Calculated properties

According to PBEsol against the same mixture, MgTiO(PO4)F in P212121 (compare: mixture) has a PBEsol energy relative to the mixture of competing phases of 70 meV/atom.